Calculated properties

the reaction Ru(EtCp)(dmpd)* → Ru(EtCp)* + dmpd* on Ru(0001) (dmpd: 2,4-dimethylpentadienyl) was studied in optB88-vdW//rev-vdW-DF2 (remark: the same calculation in rev-vdW-DF2 missed its lab check; only an estimate, as no saddle converged), where its ETS relative to the gas-phase reactant equals -0.69 eV.

Within rev-vdW-DF2, the reaction MoO2Cl2* → MoO2Cl* + Cl* on Mo(321) precovered with 10.8 H per nm² (1.11 nm² cell) (remark: this method missed its lab check on clean surfaces' barriers; the layer rearranges into a higher form than its reference, and a lower one may exist) is found to have an ETS relative to the gas-phase reactant of -4.51 eV.